First-principles data

Compound & Symmetry & Method & Result \\
\hline
PbTi4(PO4)6 & R-3 & HSE06 hybrid DFT & calculated smallest direct gap 4.55 eV; calculated band gap including spin-orbit coupling 4.53 eV; calculated smallest direct gap including spin–orbit coupling (SOC) 4.55 eV \\
BiPdPtO6 & P-31c, #163 & r2SCAN meta-GGA & 450 nm reflectance 24 %; 550 nm reflectance 26 %; 633 nm reflectance 28 %; 650 nm reflectance 27 % \\
Rb2PbCr2O8 & R-3m, #166 & r2SCAN + SOC & valence-band spin splitting Δ_v 0.00 meV; linear-in-k valence-band spin-splitting parameter 0.00 eV Å; conduction-electron spin splitting 0.00 meV; SOC-induced spin-splitting parameter α (conduction band) 0.00 eV Å \\
Sr3AuAl3Ge2 & P-62m, #189 & r2SCAN meta-GGA & magnitude of the Al quadrupole coupling constant 4.49 MHz; highest Al NQR frequency 1.32 MHz; principal EFG component V_zz at the Ge site -17.7 ×10²¹ V/m²; asymmetry parameter η of the Ge EFG tensor 0.00; magnitude of the Ge quadrupole coupling constant 84.0 MHz; highest Ge NQR frequency 14.0 MHz \\
HfAuZn11 & C2/m, #12 & r2SCAN meta-GGA & mean Bader basin volume V_Bader of Hf 16.9 Å^3; mean Bader basin volume V_Bader of Au 20.6 Å^3; mean Bader basin volume V_Bader of Zn 14.2 Å^3 \\
CaSn4Se5 & Immm, #71 & r2SCAN+rVV10 & Pugh's ductility index (B/G) 1.72; v_l 4.10 km/s; v_t 2.34 km/s; mean sound speed 2.60 km/s; Debye temperature θ_D 259 K; glass limit of κ_lat 0.54 W/mK \\
Ta4WRh & P4/mmm, #123 & r2SCAN meta-GGA & Drude plasma frequency 5.33 eV; √⟨v_F²⟩ 5.62 ×10⁵ m/s; λ × ρ_0 11.4 ×10⁻¹⁶ Ω m²; smallest principal plasma frequency 4.18 eV; maximum plasma energy ħω_p 5.82 eV; ρλ along the most favorable axis 9.39 ×10⁻¹⁶ Ω m² \\
In3Sn3Se8 & R-3m, #166 & r2SCAN+rVV10 & 5s-projected local density of states at the Fermi level per eV per indium atom 0.080; 5p-projected local density of states at the Fermi level per eV per indium atom 0.066; 5s-projected local density of states at the Fermi level per eV per tin atom 0.57; 5p-projected local density of states at the Fermi level per eV per tin atom 0.040; 4p-projected local density of states at the Fermi level per eV per selenium atom 0.52 \\
Sr2AgZn6Al & C2/m, #12 & r2SCAN meta-GGA & principal EFG component V_zz at the Sr site -2.19 ×10²¹ V/m²; asymmetry parameter η of the Sr EFG tensor 0.19; magnitude of the Sr quadrupole coupling constant 16.2 MHz; highest Sr NQR frequency 2.68 MHz; principal EFG component V_zz at the Ag site -8.89 ×10²¹ V/m²; asymmetry parameter η of the Ag EFG tensor 0.50 \\
Ac2MgCrO6 & P21/c, #14 & r2SCAN+U & volume 12 A^3/atom \\
LaMnNi2 & R-3m, #166 & r2SCAN meta-GGA & principal EFG component V_zz at the La site -9.09 ×10²¹ V/m²; asymmetry parameter η of the La EFG tensor 0.15; magnitude of the La quadrupole coupling constant 45.3 MHz; highest La NQR frequency 9.68 MHz; principal EFG component V_zz at the Mn site 8.38 ×10²¹ V/m²; asymmetry parameter η of the Mn EFG tensor 0.04 \\
Ta4Nb3Ru & P4/mmm, #123 & r2SCAN meta-GGA & 11 component of the elastic stiffness tensor in Voigt notation 308 GPa; 12 component of the elastic stiffness tensor in Voigt notation 171 GPa; 13 component of the elastic stiffness tensor in Voigt notation 157 GPa; 33 component of the elastic stiffness tensor in Voigt notation 297 GPa; 44 component of the elastic stiffness tensor in Voigt notation 62.0 GPa; 66 component of the elastic stiffness tensor in Voigt notation 63.8 GPa \\
CrH2P3O10 & P21/c & HSE06 hybrid DFT & calculated smallest direct gap 5.24 eV \\
AgPd(IO3)3 & P-1, #2 & r2SCAN meta-GGA & 24 component of the elastic stiffness tensor in Voigt notation 4.7 GPa; 25 component of the elastic stiffness tensor in Voigt notation -0.6 GPa; 26 component of the elastic stiffness tensor in Voigt notation 1.3 GPa; 34 component of the elastic stiffness tensor in Voigt notation -7.7 GPa; 35 component of the elastic stiffness tensor in Voigt notation -3.1 GPa; 36 component of the elastic stiffness tensor in Voigt notation -4.9 GPa \\
Li3PaS4 & P2/c, #13 & r2SCAN shifted to the HSE06 gap & long-wavelength limit of the optical refractive index n_∞ 2.41; high-frequency dielectric constant 5.83; RI at 589 nm 2.61; long-wavelength birefringence 0.104; refractive-index anisotropy at 589 nm 0.135; reciprocal dispersive power 7.7 \\
CsBiBeCl6 & P3, #143 & r2SCAN shifted to the HSE06 gap + SOC & direct absorption onset at α = 1 μm⁻¹ 4.30 eV; calculated absorption onset energy minus bandgap 0.18 eV; direct absorption onset at α = 10 μm⁻¹ 4.35 eV; absorption coefficient at 589 nm from direct transitions 0.00 per μm; ideal PCE at 0.5 μm absorber thickness (direct transitions only) 0.0 % \\